{"formula": "Ta2WTiC4", "case": "(100) film, about 9 Å thick, with V for the outermost Ti", "xc": "HSE06", "density of states within about 0.2 eV of the Fermi level [states/eV per atom]": 0.280}
{"formula": "ordered Hf0.5Ti1.5CAs", "sg": "P3m1, No. 156", "case": "Sc substitutional on Ti (site 1 of 3), 1 in 12", "xc": "PBEsol", "substitution energy [eV]": 0.32}
{"formula": "ordered Mg0.2Zn0.8Se0.8Te0.2", "sg": "C2, No. 5", "xc": "HSE06", "calculated band gap [eV]": 2.14}
{"formula": "Ga3P2As", "sg": "Cc, No. 9", "case": "neutral interstitial Cu atom, 36-atom cell, from the pure elements", "xc": "PBEsol", "defect formation energy [eV]": 2.01}
{"formula": "AlB2-type MgB2", "sg": "P6/mmm", "case": "Na substituting for Mg, 1 in 8", "xc": "N12", "density of states within about 0.4 eV of the Fermi level [states/eV per atom]": 0.234}
{"formula": "tantalum nickel sulfide (Ta3NiS6)", "sg": "P6322, No. 182", "case": "Mn substitutional on Ni, 1 in 4", "xc": "LDA", "density of states within about 0.4 eV of the Fermi level [states/eV per atom]": 0.550, "spin polarisation near the Fermi level [%]": -0.19}
{"formula": "Sc3RhAl3Si2", "sg": "P-62m", "case": "(10-10) surface, 17.1 Å film", "xc": "vdW-DF-cx", "remark": "doubtful: it includes the strain energy of another functional's geometry", "surface energy [J/m2]": 1.81}
{"formula": "CaCu4In intermetallic", "sg": "F-43m, No. 216", "case": "Ti substitutional on Ca, 1 in 4", "xc": "SevenNet-l3i5 (machine-learned potential)", "substitution energy [eV]": 0.42}
{"formula": "calcium copper antimonide (CaCuSb)", "sg": "P63/mmc, No. 194", "case": "(11-20) surface, 8.8 Å film", "xc": "HSE06", "remark": "doubtful: it includes the strain energy of another functional's geometry", "surface energy [J/m2]": 0.86}
{"formula": "magnesium scandium oxide (MgSc2O)", "sg": "R3m, No. 160", "case": "(11-20) surface, 9.6 Å film", "xc": "optB86b-vdW", "remark": "doubtful: it includes the strain energy of another functional's geometry", "surface energy [J/m2]": 1.28}
{"formula": "ordered Mg0.5Cd0.25Zn0.25Se", "sg": "Cm, No. 8", "xc": "r2SCAN+D3(BJ)", "mean electron mass [m_e]": 0.17}
{"formula": "tantalum iron arsenide (TaFeAs)", "sg": "P-62m, No. 189", "xc": "HSE06", "remark": "doubtful: the cell isn't fully relaxed", "calculated band gap [eV]": 0.00}
{"formula": "antiperovskite Ti3TlC", "xc": "r²SCAN", "bulk modulus [GPa]": 157}
{"formula": "Pr2O2Te (101)", "sg": "I4/mmm, No. 139", "case": "7.6 Å film", "xc": "PBEsol+SOC", "work function [eV]": 2.18}
{"formula": "PbCl2-type EuCl2", "xc": "r²SCAN", "volume [Å³/atom]": 25.2}
{"formula": "ordered Ga0.125Al0.875P", "sg": "P-42m, No. 111", "case": "neutral Al vacancy defect (site 2 of 4), 64-atom cell, from the pure elements", "xc": "PBEsol", "defect formation energy [eV]": 5.19}